DFT results

## BaIF (Pnma)
r²SCAN, of the electrons alone, at long wavelengths results
refractive index n: 1.784
birefringence magnitude: 0.036

## CuSeCN (P6<sub>3</sub>mc)
r²SCAN+D4 results
conduction-band density of states effective mass: 3.22 mₑ
minimum CB to CB+1 separation ΔE<sub>min</sub> around the CBM: 0.21 eV
minimum directional electron effective mass: 0.44 mₑ
electron effective mass in the heaviest direction: 2.52 mₑ
energy separation to the next conduction band at the CBM: 0.49 eV
valence-band DOS effective mass: 1.31 mₑ

## gallium aluminum nitride (GaAlN<sub>2</sub>) (P3m1)
r²SCAN+rVV10 results
ΔE<sub>f</sub>: -1.19 eV atom⁻¹

## Bi13O20 (R3)
HSE results
calculated direct gap E<sub>g</sub>^dir: 2.38 eV
calculated E<sub>g</sub> (with SOC): 2.40 eV

## Ba<sub>2</sub>Sr<sub>2</sub>Ti<sub>3</sub>GeO<sub>12</sub> (Pn-3m)
GGA-PBEsol results
K<sub>0</sub>: 182 GPa

## titanium gallium boride (Ti<sub>3</sub>GaB<sub>2</sub>) (R3m)
r²SCAN results
density: 5.06 g/cm3
energy relative to competing phases: 131 meV per atom
cohesion energy: 5.55 eV atom⁻¹
DOS(E<sub>F</sub>): 0.52 per eV per atom

## LiPbSn<sub>2</sub> intermetallic (P4/mmm)
r²SCAN results
ΔE<sub>f</sub>: -0.08 eV atom⁻¹

## alpha-Li<sub>3</sub>BN<sub>2</sub>
an independent-particle absorption spectrum (r²SCAN+rVV10, shifted to HSE06's gap) results
high-frequency dielectric constant ε<sub>∞</sub> in the independent-particle approximation: 3.69
Abbe number: 28.4
spread of the absorption onset energy E<sub>onset</sub> between polarisations: 0.35 eV
calculated absorption onset relative to the band gap: 0.55 eV

## NaLi<sub>3</sub>(SO<sub>4</sub>)<sub>2</sub> (P3)
r²SCAN results
calculated direct gap E<sub>g</sub>^dir: 6.73 eV

## NaBaCu2Sb2 (P-3m1)
r²SCAN results
density: 5.56 g/cm3
energy relative to competing phases: 48 meV per atom
cohesion energy: 3.19 eV atom⁻¹
DOS(E<sub>F</sub>): 0.34 per eV per atom

## potassium selenide (K<sub>2</sub>Se<sub>2</sub>) (Cmce)
r²SCAN+rVV10 results
density: 2.99 g/cm3
cohesion energy: 2.90 eV atom⁻¹

## rhombohedral BaTh4P5 (R-3m, rhombohedral)
r²SCAN results
ΔE<sub>f</sub>: -1.67 eV atom⁻¹